First-principles data

Compound, Space group, System, Theory, Remark, Result, experimental value
ScTi2VO6, R3, "neutral Ti-on-Sc antisite, 40-atom cell", DFT (PBEsol), -, density of states N(E) averaged over approximately EF ± 0.4 eV 0.456 states/eV per atom; DOS spin polarization near EF -6.54 %; total magnetic moment per cell 6.942 μB; maximum atom-resolved spin moment 1.706 μB, -
Rb2OsF6, Fm-3m, "neutral F interstitial, 36-atom cell, from the pure elements", r2SCAN meta-GGA, "doubtful: the cells may differ in a second way, such as a distortion that only some of them made, so their differences needn't come from the stated change", formation energy -2.49 eV, -
BaIr2Sn2(1 0 1) surface, I4/mmm, 12.5 Å film, r2SCAN meta-GGA, -, work function 3.80 eV, -
CaF6Mn, R-3, -, HSE06 hybrid DFT, -, calculated widest DOS gap near the Fermi level EF 5.587 eV; calculated highest occupied to lowest unoccupied eigenvalue gap 5.587 eV; maximum atom-resolved spin moment 2.659 μB, -
ScAlN2, -, "(001) film, about 8 Å thick ({100} on the underlying cubic axes)", optB86b-vdW, -, electron affinity (EA) 2.51 eV, -
Ge2HfO8Ti, Imm2, "neutral H interstitial defect (H_i), 24-atom cell", AM05, doubtful, total magnetic moment per cell 0.037 μB; maximum atom-resolved spin moment 0.021 μB, -
Cu7Al, Fm-3m, "Pb substituting for Al, 1 in 4", BEEF-vdW, -, substitution energy E_sub 1.94 eV, -
AuS2Tl, P4/mbm, -, r2SCAN meta-GGA, doubtful: the gap is so narrow that the bands may be crossed or inverted, calculated Eg 0.12 eV, -
N3ScW(0 0 1) surface, P21/m, 15.0 Å film, DFT (PBEsol), -, electron affinity (EA) 3.86 eV, -
ilmenite-type MgO3Si, -, "substitutional W impurity at the Si site (WSi), 1 in 8", DD-r²SCANH, doubtful, calculated widest DOS gap near the Fermi level EF 3.518 eV, "undoped MgO3Si (enstatite, Pbca): band gap 8.8 eV (300 K, normal-incidence specular reflectance)"
AgF8GaNi2, Cmmm, "neutral F vacancy (VF) (3-fold site), 24-atom cell", Hartree-Fock, -, calculated highest occupied to lowest unoccupied eigenvalue gap 8.516 eV, -
AsAuBi(0 0 1) surface, P213, 6.6 Å film, HSE06 hybrid DFT, doubtful: this k-mesh is coarse for a metal, IP 4.79 eV, -
SrBi2ZrO6, R3, "Sn substituting for Bi (site 2 of 2), 1 in 8", N12, -, substitution energy E_sub 0.62 eV, -
Mo2O9Zn3, P21/m, "substitutional Cu impurity at the Zn site (CuZn) (site 3 of 3), 1 in 6", HSE06 hybrid DFT, doubtful, calculated widest DOS gap near the Fermi level EF 3.439 eV, -
BrCoTe, C2/m, "free-standing 2D crystal, 2 layers", r2SCAN meta-GGA, -, calculated lowest direct band-gap energy E_dir 1.065 eV, -
B2BaLaPt8, P6/mmm, "neutral B-on-Pt antisite defect (BPt) (6-fold site), 36-atom cell, from the pure elements", r²SCAN+D3(BJ), -, formation energy 1.87 eV, -
LiLuTe2, R-3m, -, DFT (PBEsol), -, orientationally averaged effective hole mass (harmonic average) 0.329 m₀; isotropic shear modulus μ (Hill approximation) 23.98 GPa; Young's modulus E in the Hill approximation 59.20 GPa; C11 78.75 GPa; C12 20.34 GPa, -
ClHSZr, R3m, "neutral Cl self-interstitial (Cl_i), 28-atom cell", DD-RSH-CAM, -, calculated widest DOS gap near the Fermi level EF 2.791 eV; calculated highest occupied to lowest unoccupied eigenvalue gap 0.000 eV, -
Sc3ZrCo8, R3m, -, r2SCAN meta-GGA, -, length of lattice vector a 4.803 Å; lattice parameter c 23.53 Å, -
TiSi, Cmmm, "neutral Si vacancy, 32-atom cell", PBEsol+DMFT, -, largest screened d-shell local moment in the paramagnetic phase 0.160 μB; largest instantaneous d-shell moment m_inst 1.627 μB, -
Ba2CuF2O2, I4/mmm, "neutral F vacancy (VF), 35-atom cell", HSE06 hybrid DFT, -, density of states N(E) averaged over approximately EF ± 0.4 eV 0.074 states/eV per atom, -
Cu2Ir3RhSc6, Cm, -, r2SCAN meta-GGA, -, "density of states N(E) averaged over approximately EF ± 0.4 eV 0.505 states/eV per atom; energy of mixing ΔE_mix (reference states: Sc3Ir2Cu and Sc3Rh2Cu, both in space group Cmmm) -3.367 meV/atom", -
Ag3KS4Zr, P-43m, -, MACE-MPA-0+D3(BJ) (machine-learned potential), -, heat of formation -0.78 eV atom⁻¹, -
CaF2-type Al2Pt, -, "substitutional Li impurity at the Pt site (LiPt), 1 in 16", PET-MAD-S 1.6 (machine-learned potential), -, substitution energy E_sub 3.84 eV, -